Computed values

- CuF<sub>2</sub>LiNaO [Amm2, #38]: DFT (r2SCAN) (remark: the magnetic order is undecided) largest site-resolved magnetic moment 0.63 Bohr magnetons, magnetization 0.01 T, magnitude of the spin polarisation of the Fermi-level density of states 1 %, min(E<sub>non</sub>-FM) − E<sub>FM</sub> -26 meV per magnetic atom
- COTeTh<sub>2</sub> [P3m1, #156], (11-20) surface: r2SCAN+rVV10 γ<sub>surf</sub> 1.21 J/m^2
- gallium aluminum arsenide (Ga<sub>6</sub>AlAs<sub>7</sub>) [I-4m2, #119]: DFT (r2SCAN) mass per unit volume 5.05 g/cm3, signed distance to the hull of all other phases (positive above) 1 meV/atom, atomisation energy per atom 3.39 eV per atom
- BaYCuO3 [C2/c]: DFT (r2SCAN) mass per unit volume 5.27 g/cm3, signed distance to the hull of all other phases (positive above) 58 meV/atom, atomisation energy per atom 5.75 eV per atom
- As<sub>2</sub>O<sub>6</sub>V [P-31m, #162], start: HSE06: spin-polarised G₀W₀@HSE06 (with PBEsol+U's spin-orbit coupling added) E<sub>g</sub> (HSE06+G0W0+SOC) 2.99 eV, exchange splitting of the conduction band minimum from G0W0 on top of HSE06 including spin-orbit coupling 0.00 eV, E(lowest empty d) − E<sub>CBM</sub> (G₀W₀/HSE06 + SOC) 3.16 eV
- thallium indium sulfide (TlIn<sub>5</sub>S<sub>8</sub>) [C2/m, #12]: DFT (r2SCAN) mass per unit volume 5.14 g/cm3, signed distance to the hull of all other phases (positive above) 8 meV/atom, atomisation energy per atom 3.44 eV per atom
- iron nickel arsenide (FeNiAs<sub>2</sub>) [P2<sub>1</sub>/m, #11]: DFT (r2SCAN) modulus of elasticity in shear 67 GPa, E 165 GPa
- strontium calcium titanium oxide (SrCaTiO<sub>4</sub>) [P4/nmm, #129]: r2SCAN+rVV10 bulk modulus B<sub>0</sub> 151 GPa
- Cs2MgGe4 [Imm2]: hybrid DFT (HSE06) theoretical E<sub>gap</sub> 1.72 eV
- ytterbium copper oxide (YbCuO<sub>2</sub>) [P4/mmm, #123]: DFT (r2SCAN) formation enthalpy -2.14 eV per atom
- yttrium scandium silicide (Y<sub>3</sub>ScSi<sub>3</sub>) [Cmcm, #63]: DFT (r2SCAN) theoretical E<sub>gap</sub> 0.00 eV
- barium copper oxide (BaCu<sub>4</sub>O<sub>5</sub>) [C2/m, #12]: DFT (r2SCAN) mean atomic volume 14.4 Å³/atom
- AlN<sub>4</sub>PZn<sub>2</sub> [Pmn2<sub>1</sub>, #31]: r2SCAN+rVV10 mass per unit volume 4.92 g/cm3, atomisation energy per atom 4.61 eV per atom
- C<sub>4</sub>SbZr<sub>5</sub> [P6<sub>3</sub>/mmc, #194]: DFT (r2SCAN) bulk modulus B<sub>0</sub> 181 GPa
- Hg<sub>4</sub>InSbSe<sub>4</sub> [R3m, #160]: r2SCAN+rVV10 modulus of elasticity in shear 13 GPa, E 37 GPa
- O<sub>5</sub>Si<sub>2</sub>Ti [P-1, #2]: r2SCAN+U (remark: the magnetic order is undecided) net spin moment 0.12 μB per atom
- sodium aluminum hydride (NaAlH<sub>4</sub>) [Imma, #74]: DFT (r2SCAN) formation enthalpy -0.19 eV per atom; vs lab value: NaAlH4 (I41/a): formation enthalpy = -115.5 kJ/mol (298 K)
- Co5AlSi2 [Pbam], (201) surface: DFT (r2SCAN) γ<sub>surf</sub> 2.03 J/m^2
- MgTi<sub>4</sub>Mn<sub>2</sub> intermetallic [R-3m, #166], (11-20) surface: DFT (r2SCAN) WF 4.08 eV
- magnesium cobalt boride (Mg<sub>2</sub>CoB<sub>2</sub>) [Pbam, #55]: DFT (r2SCAN) mean atomic volume 11.5 Å³/atom
- lithium copper oxide (Li<sub>4</sub>Cu<sub>5</sub>O<sub>10</sub>) [C2/m, #12]: DFT (r2SCAN) modulus of elasticity in shear 46 GPa, E 117 GPa
- NiAs-type FeO: r2SCAN+rVV10 bulk modulus B<sub>0</sub> 222 GPa; vs lab value: bulk modulus = 172 GPa (B8 (NiAs type), 900 K, nonstoichiometric FexO, high-pressure phase, extrapolated to zero pressure, diamond-anvil synchrotron XRD)
- Zr3MnRuAlO [F-43m], (210) surface: DFT (r2SCAN) γ<sub>surf</sub> 2.15 J/m^2
- thallium magnesium oxide (Tl<sub>2</sub>MgO<sub>4</sub>) [Fd-3m, #227]: DFT (r2SCAN) formation enthalpy -1.32 eV per atom